Calculated properties

TiTa3 (No. 71) was studied in r²SCAN (remark: the magnetic order is undecided), where its net magnetic moment equals 0.00 μB/atom.
Within r²SCAN+rVV10 with HSE06 band edges, an YbSi2(11-20)/La2O2S(0001) Schottky contact (remark: this method failed a lab check: a barrier's change between two metals on one substrate) is found to have an electron barrier of 1.09 eV and a hole barrier of 2.99 eV.
Fm-3m Ag(110) on Pm-3m BaSnO3(110), fit 2 was studied in r²SCAN+rVV10, where its shortest distance across equals 2.24 Å and its interface dipole equals -0.466 eV.
Within r²SCAN+rVV10 with HSE06 band edges, I4/mmm Ca4Bi2O(001) on Fm-3m K2PtCl6(100) is found to have a valence offset (film less substrate) of 2.97 eV and a conduction offset (film less substrate) of 0.965 eV.